La2IrCu3Sn4 (P-4m2) was studied in r²SCAN, where its states at the Fermi level per eV per atom of its element (La 5d) equals 0.61, its states at the Fermi level per eV per atom of its element (La 4f) equals 0.10, its states at the Fermi level per eV per atom of its element (Ir 5d) equals 0.96, its states at the Fermi level per eV per atom of its element (Cu 3d) equals 0.10, its states at the Fermi level per eV per atom of its element (Sn 5s) equals 0.063 and its states at the Fermi level per eV per atom of its element (Sn 5p) equals 0.33. CaLaCuTeSe2 (Cmcm) was studied in r²SCAN+rVV10 shifted to the HSE06 gap, where its theoretical onset above band gap equals 0.72 eV, its onset of direct absorption at 10 per μm equals 3.13 eV, its direct absorption at 589 nm equals 0.37 per μm and its efficiency of an ideal solar cell 0.5 μm thick by direct absorption equals 13.2 %.